First-principles data

| crystal | symmetry | method | bulk modulus B_0 [GPa] |
|---|---|---|---|
| CaNb2Al4 | I4/mmm | r2SCAN | 101 |
| Sc2MnC2 | C2/m | r2SCAN | 118 |
| Ti4TaAl5 | P4/mmm | r2SCAN | 130 |
| HfTiMnIr | F-43m | r2SCAN | 211 |
| CoAl2Cl8 | C2/c | r2SCAN+U+rVV10 | 13 |
| Ca3YAl8 | P3m1 | r2SCAN | 66 |
| C24H42As2Br2Pd | P-1 | r2SCAN+rVV10 | 12 |
| GeAs4Te7 | P-3m1 | r2SCAN+rVV10 | 37 |
| MgPd2Pt4 | C2/m | r2SCAN | 205 |
| WMnB | Pmma | r2SCAN | 273 |
| Mg2Ag3Zn3 | Pmmm | r2SCAN | 81 |
| Ca2Y2Pd3 | R-3m | r2SCAN | 53 |
| ZrPtSi2 | Cmcm | r2SCAN | 169 |
| Han blue (BaCuSi4O10) | - | r2SCAN | 93 |
| BaPt | Cmcm | r2SCAN | 47 |
| HfTi2Ni4Sb4 | I-42m | r2SCAN | 124 |
| Hf4C3N | R-3m | r2SCAN | 252 |
| Mg4Pd2Ga3 | C2/m | r2SCAN | 74 |
| MgZrRuRh | F-43m | r2SCAN | 163 |
| TiFe4Ga3 | Pmmm | r2SCAN | 128 |
| BaNd2CoS5 | I4/mcm | r2SCAN | 67 |
| TiPS | Immm | r2SCAN | 126 |
| SrAgIn2Sn | I4mm | r2SCAN | 50 |
| PdAg2 | C2/m | r2SCAN | 127 |